Simulation summary

r²SCAN predicts that an O atom (bonded to 1 Ga and 2 Zn; 2.74 Å from the defect) at an O vacancy holding one H (charge -1; as H on metal; the missing O was bonded to 1 In and 3 Zn; nearest metals Zn at 1.7 Å, In at 2.0 Å, Zn at 2.3 Å, Zn at 3.1 Å and Zn at 3.2 Å) in reduced-density amorphous InGaZnO₄ (ρ = 4.75 g cm⁻³) (remark: not checked against measurements; a learned potential made the glass; it may ionize in a larger cell; metals trap two of the electrons, and in HSE06 such forms are almost never as stable as charge +1; without the cell's charged background, about 0.2 eV higher per unit of positive charge; with the core hole its sign may differ) has an initial-state O 1s binding-energy shift (relative to its element's mean in the defect-free film) of 0.17 eV and an initial-state O 1s binding-energy shift (relative to the same atom without the defect) of 0.39 eV.